Calculated properties

At the HSE06 ΔSCF on r²SCAN geometries level, a Ga atom (with a share of the trapped electrons; neighbours O at 1.84, 1.90 and 1.93 Å; nearest metal Zn at 2.34 Å; 1.7 Å from the defect) at an O vacancy (charge 0; the missing O was bonded to 2 Ga and 3 Zn; nearest metals Zn at 1.7 Å, Ga at 1.7 Å, Ga at 2.3 Å, Zn at 2.4 Å and Zn at 2.5 Å) in amorphous InGaZnO4 of low density (5.53 g/cm³) (remark: not checked against measurements; a learned potential made the glass) shows a core-level Ga 2p binding-energy shift (relative to its element's mean in the defect-free film) of -0.36 eV.